Compound	Space group	Method	Result
orthorhombic In1 Y2 Zn2	Cmmm, No. 65	r²SCAN	dNN(Zn–Zn) 2.54 Å; closest Zn–In contact distance 2.87 Å; closest Y–Zn contact distance 3.01 Å
monoclinic Cr1 Mg1 O7 P2	C2, No. 5	r2SCAN+U	closest P–O contact distance 1.50 Å; closest Mg–O contact distance 1.99 Å; closest Cr–O contact distance 2.08 Å
rhombohedral Cu1 F6 Mg1	R-3, No. 148	r²SCAN	closest Cu–F contact distance 1.82 Å; closest Mg–F contact distance 1.99 Å
Rb5AgP2	P63/mmc	r2SCAN+rVV10	closest Ag–P contact distance 2.42 Å; closest Rb–P contact distance 3.35 Å; closest Rb–Ag contact distance 3.39 Å
monoclinic Bi2 Cr1 O6 Zn1	Cm, No. 8	r2SCAN+U	closest Cr–O contact distance 1.75 Å; closest Zn–O contact distance 1.91 Å; closest Bi–O contact distance 2.27 Å
monoclinic Se4 Ti2 V1	Cm, No. 8	r²SCAN	closest Ti–Se contact distance 2.49 Å; closest V–Se contact distance 2.54 Å
orthorhombic Ag1 Au1 C2 Zr4	Amm2, No. 38	r²SCAN	closest Zr–C contact distance 2.28 Å; closest Ag–Au contact distance 2.79 Å
tetragonal Co2 Ge1 Mn2 Si1 V2	P-4m2, No. 115	r²SCAN	closest Co–Si contact distance 2.44 Å; closest V–Co contact distance 2.44 Å; closest V–Mn contact distance 2.45 Å; closest Mn–Ge contact distance 2.47 Å
tetragonal Hf1 Mg1 Pd1 Zr1	P4mm, No. 99	r²SCAN	closest Mg–Pd contact distance 2.79 Å; closest Hf–Pd contact distance 2.81 Å; closest Hf–Zr contact distance 3.09 Å
orthorhombic Mo3 Ta1 W4	Pmmm, No. 47	r²SCAN	closest W–Mo contact distance 2.71 Å; closest Ta–W contact distance 2.75 Å
cubic Co1 Ge1 Ta1	F-43m, No. 216	r²SCAN	closest Co–Ge contact distance 2.45 Å; closest Ta–Co contact distance 2.45 Å
orthorhombic Ni6 Sn1 Zn5	Cmmm, No. 65	r²SCAN	closest Ni–Zn contact distance 2.48 Å; closest Ni–Sn contact distance 2.58 Å